Simulation summary

crystal	case	method	remark	E_B(Xe 3d5/2) − E_B(Xe 3d5/2 of Xe bonded to 2 F in gas-phase XeF2) [eV]
hydroxyl-covered hexagonal La2O3(0001) bearing 10.0 OH groups per square nanometer	Xe atom (no bond to the surface) of reacted XeF2 (split into Xe (with no bond to the surface) and 2 × F (on La)), areal coverage of 0.83 per square nanometer	HSE06 ΔSCF on r²SCAN+rVV10 geometries	not checked against measurements; one of several forms of this termination; the surface is metastable, as it has a lower form; other products may be lower; a little less sure, as it converged slowly	-5.19